First-principles data

elpasolite cesium silver bismuth bromide, at 1.5 GPa; r²SCAN; lattice constant a 11.15 Å; density 5.095 g/cm³; mean distance to the nearest neighbour 2.995 Å; shortest distance from Br to its first shell of neighbours 2.749 Å; longest distance from Br to its first shell of neighbours 2.824 Å; change in volume -5.073 %; vs experiment: Cs2AgBiBr6 (double perovskite, Fm-3m) at ambient pressure: a = 11.271 Å
cubic sodium telluride in Fm$\bar{3}$m; PET-MAD-S 1.6 (machine-learned potential); mean lattice thermal conductivity at 300 K 3.688 W/(m K); mean lattice thermal conductivity at 300 K with a single isotope of each element 3.722 W/(m K)
tetragonal LaCa in P4/mmm; GGA-PBEsol; volume 37.1 Å³ per atom
hexagonal ordered Si$_{0.5}$Sn$_{0.5}$ in P$\bar{6}$m2, (0001) in-plane biaxial strain of +1.5%; HSE06; theoretical band gap 0.46 eV
zinc-blende Si$_{0.5}$Ge$_{0.5}$ in F$\bar{4}$3m; GFN1-xTB (tight binding); hole mass (harmonic mean over directions) 0.207 m_e
α-LiFeO2-type lithium indium oxide, (001) in-plane biaxial strain of +2%; GGA-PBE (remark: doubtful); hole mass (harmonic mean over directions) 1.397 m_e
cubic ordered Cd$_{0.25}$Hg$_{0.75}$Te in P$\bar{4}$3m; GGA-PBEsol; density 7.363 g/cm³; mean distance to the nearest neighbour 2.818 Å; lattice constant a 6.512 Å; mean distance from Cd to its 4 nearest neighbours 2.815 Å; mean distance from Hg to its 4 nearest neighbours 2.821 Å
tetragonal CSi$_{5}$ in I$\bar{4}$m2; PET-OMAD-S (machine-learned potential); elastic constant C44 77.56 GPa; Poisson's ratio (Hill average) 0.266; Vickers hardness (empirical estimate) 9.437 GPa; longitudinal speed of sound in a polycrystal 8.713 km/s; transverse speed of sound in a polycrystal 4.920 km/s; elastic Debye temperature 642.1 K
rock-salt scandium nitride; GGA-PBEsol; density of states within about 0.2 eV of the Fermi level 0.031 states/eV per atom; shear modulus (Hill average) 166.4 GPa; Young's modulus (Hill average) 396.4 GPa; elastic constant C11 429.4 GPa; elastic constant C12 106.4 GPa; elastic constant C44 169.7 GPa
tetragonal Al$_{2}$GaInN$_{4}$ in P$\bar{4}$2m; PBE0@PBE; theoretical smallest direct gap 3.766 eV
trigonal Al$_{2}$AgTi in P3m1; optB88-vdW; volume 16.8 Å³ per atom
wurtzite BeO in P63mc, -1% biaxial strain in the (0001) plane; GGA-PBE; energy relative to the unstrained cell 2.637 meV/atom; mean in-plane stress, positive in tension -5.396 GPa